Computed values

crystal & space group & case & theory & remark & γ$_{surf}$ [J/m2] \\
\hline
Nb$_{4}$W$_{5}$ intermetallic & I4/mmm & (1 0 0) surface plane, 14.4 Å film & LDA & doubtful: it includes the strain energy of another functional's geometry & 4.2 \\
InSeO3F & P21/m & (100) surface, 8.4 Å film & r2SCAN & - & 0.5 \\
La3RuSn & P21/m & (010) surface, 10.9 Å film & r2SCAN & doubtful: it includes the strain energy of another functional's geometry & 1.0 \\
half-Heusler lithium magnesium nitride(1 1 0) surface & - & 3.5 Å film & HSE06 & - & 1.2 \\
Ti$_{6}$WIr$_{5}$ intermetallic & Cmmm & (0 1 0) surface plane, 19.3 Å film & SOGGA & doubtful: it includes the strain energy of another functional's geometry & 2.4 \\
ZrTiAg intermetallic & P4/nmm & (1 0 1) surface plane, 9.7 Å film & LDA & doubtful: it includes the strain energy of another functional's geometry & 2.0 \\
LaRh$_{2}$Zn$_{5}$ intermetallic & Immm & (0 1 0) surface plane, 11.2 Å film & HSEsol & doubtful: it includes the strain energy of another functional's geometry & 1.2 \\
Ba$_{4}$SbBiO(1 0 0) surface & I4mm & 13.0 Å film & r2SCAN & - & 0.6 \\
Co5Pt6Cu & Cmmm & (010) surface, 17.1 Å film & PBEsol & - & 2.6 \\
NaAlSe$_{2}$ (sodium aluminum selenide) & C2/c & (0 1 0) surface plane, 4.4 Å film & MS1 & doubtful: it includes the strain energy of another functional's geometry & 0.1 \\
Y$_{2}$GaTe (yttrium gallium telluride) & R-3m & (11-20) surface plane, 10.1 Å film & PET-OMAD-S (machine-learned potential) & - & 1.0 \\
PtPd$_{2}$Ag$_{6}$ intermetallic & C2/m & (1 0 0) surface plane, 8.4 Å film & PET-OMat-S (machine-learned potential) & - & 1.1 \\
Mg$_{3}$Pd intermetallic & P6$_{3}$/mmc & (11-20) surface plane, 4.6 Å film & SevenNet-0 (machine-learned potential) & - & 0.7 \\
Hf3N & P6322 & (11-20) surface, 11.0 Å film & HSE06 & doubtful: it includes the strain energy of another functional's geometry & 2.9 \\
InGaAl2O6 & C2/c & (001) surface, 10.4 Å film & rMS-RPBEl & doubtful: it includes the strain energy of another functional's geometry & 0.8 \\
Sc$_{5}$GeTe$_{5}$(1 0 0) surface & C2/m & 6.0 Å film & SG4 & doubtful: it includes the strain energy of another functional's geometry & 1.1 \\
Sc$_{3}$CuO (scandium copper oxide) & Cmcm & (1 1 0) surface plane, 6.3 Å film & HSE06 & doubtful: it includes the strain energy of another functional's geometry & 1.5 \\
BaPt$_{4}$Si$_{4}$ (barium platinum silicide) & I4/m & (1 0 0) surface plane, 4.2 Å film & optPBE-vdW & doubtful: it includes the strain energy of another functional's geometry & 1.2 \\
PdNiCu$_{4}$ intermetallic & P4/mmm & (1 1 0) surface plane, 9.4 Å film & BEEF-vdW & doubtful: it includes the strain energy of another functional's geometry & 1.5 \\
SrCa$_{2}$Zn$_{2}$ intermetallic & I4/mmm & (1 0 0) surface plane, 4.9 Å film & r2SCAN & - & 0.4 \\
Ag$_{3}$PTe$_{4}$(1 1 0) surface & Pmn2$_{1}$ & 11.3 Å film & BLYP & doubtful: it includes the strain energy of another functional's geometry & 0.0 \\
CdZn$_{3}$S$_{3}$Se(0 1 0) surface & Cm & 7.8 Å film & r²SCAN+SOC & doubtful: it includes the strain energy of another functional's geometry & 0.4 \\
CaYSeS(11-20) surface & R3m & 4.0 Å film & r2SCAN & - & 1.0 \\
YScPt2 & Fm-3m & (110) surface, 4.8 Å film & HSEsol & doubtful: it includes the strain energy of another functional's geometry & 1.1 \\
ThCr2Si2-type SrCo$_{2}$Si$_{2}$(1 0 0) surface & - & 5.8 Å film & BLYP & doubtful: it includes the strain energy of another functional's geometry & 1.1 \\
YbRu$_{2}$Si$_{2}$ (ytterbium ruthenium silicide) & I4/mmm & (1 0 0) surface plane, 6.2 Å film & BEEF-vdW & doubtful: it includes the strain energy of another functional's geometry & 2.0 \\
NbMoN (niobium molybdenum nitride) & P3m1 & (11-20) surface plane, 6.2 Å film & WC & doubtful: it includes the strain energy of another functional's geometry & 2.6 \\
Ti2Cu3Si & P63/mmc & (10-10) surface, 8.4 Å film & r2SCAN & - & 2.0 \\
BeCdHgTe$_{3}$ (beryllium cadmium mercury telluride) & Cm & (0 1 0) surface plane, 4.3 Å film & HSE06 & - & 0.2 \\
SrTiN$_{2}$ (strontium titanium nitride) & P4/nmm & (1 0 0) surface plane, 5.8 Å film & vdW-DF3-opt2 & doubtful: it includes the strain energy of another functional's geometry & 1.5 \\
CsLiCdTe$_{2}$ (cesium lithium cadmium telluride) & I-4m2 & (1 0 0) surface plane, 4.6 Å film & HSE06 & - & 0.2 \\
Sr3Cu2Ge3 & Cmcm & (010) surface, 11.4 Å film & AM05 & doubtful: it includes the strain energy of another functional's geometry & 0.8 \\